DFT results

crystal  space group  system  theory  result  experiment
hexagonal dilithium peroxide  P63/mmc  face: (0 0 1)  a learned potential, on slabs that it relaxed and DFT didn't  mean surface energy of the equilibrium shape, from slabs that a learned potential relaxed and DFT didn't 0.88 J/m²; share of the equilibrium shape on its main form of face, from slabs that a learned potential relaxed and DFT didn't 57 %; flatness of the equilibrium shape, from slabs that a learned potential relaxed and DFT didn't 1; elongation of the equilibrium shape, from slabs that a learned potential relaxed and DFT didn't 1.27; sphericity of the equilibrium shape, from slabs that a learned potential relaxed and DFT didn't 0.91; share of the equilibrium shape on {001}, from slabs that a learned potential relaxed and DFT didn't 19 %  -
cubic gallium monoarsenide  -  -  r²SCAN+rVV10  density 5.34 g/cm³; energy above competing phases -441 meV/atom; cohesive energy 3.49 eV/atom  density 5.32 g/cm³ (zincblende, 300 K), cohesive energy 3.17 eV per atom (enthalpy of atomisation)
(10-11) twin boundary in Re with co-segregated Ni and Si  -  -  Ours   (PBE)  boundary energy -0.541 J/m²; work of separation 5.53 J/m²; embrittling potency 0.840 eV per solute  -
tetragonal gallium antimonate  P-421m  -  DD-r²SCANH with spin-orbit coupling  excess of the least direct gap over the band gap by DD-r2SCANH 0.00 eV  -